DFT results

| Crystal | Symmetry | Case | Functional | Result |
|---|---|---|---|---|
| BAs | F-43m | under a constant hydrostatic pressure of 8 GPa, in tension along [111], other stresses relaxed, stress and strain counted from the hydrostatic state | r2SCAN | volumetric strain at a tensile strain of 1% 0.8 %; volumetric strain at a tensile strain of 2.5% 1.9 %; volumetric strain at a tensile strain of 5% 3.9 %; volumetric strain at a tensile strain of 7.5% 6.0 %; volumetric strain at a tensile strain of 10% 8.2 %; volumetric strain at a tensile strain of 12.5% 10.4 % |
| zirconium mononitride | #225 | under [210] uniaxial tensile stress | r2SCAN | volumetric strain at a tensile strain of 15% 8.1 %; volumetric strain at a tensile strain of 17.5% 9.6 %; volumetric strain at a tensile strain of 20% 11.2 % |